{"formula": "AgC₂SeSO₆F₆", "sg": "P1", "xc": "LDA", "remark": "doubtful: it includes the strain energy of another functional's geometry", "energy of mixing from AgC2S2O6F6 and AgC2Se2O6F6 in the P-1 structure [meV/atom]": -1.222}